h-boron nitride, C at the N position neighboring C at the N position (C_N–C_N), at the measured lattice, charge +1, spin 1/2, about C2v symmetry, nucleus: N with 3 B at 1.42 to 1.46 Å, 2.56 Å from the atom with the most spin
functional: r2SCAN on HSE06 geometries
quadrupole coupling eQVzz/h of ¹⁴N: 1.15 MHz
net spin on the atom (in its Voronoi cell): 0.121 electrons